| Crystal | Space group | Theory | Shear modulus [GPa] | Modulus of elasticity in tension [GPa] |
|---|---|---|---|---|
| ZnTc2Ti3 | P4/mmm | r²SCAN+rVV10 | 71 | 187 |
| fergusonite lutetium tantalate | C2/c | r2SCAN | 79 | 207 |
| HfSb | P213 | r²SCAN+rVV10 | 62.4 | 160 |
| MoTa4C4 | I4/m | r2SCAN | 195 | 479 |
| ordered Mg0.5Zn0.5Se | Pmn21 | r2SCAN | 23 | 60 |
| Ca2Pd6Sb | R-3m | r2SCAN | 36 | 98 |
| Zn3Ru | I4/mmm | r2SCAN | 72 | 187 |
| RuTaB | Pmma | r²SCAN+rVV10 | 159 | 408 |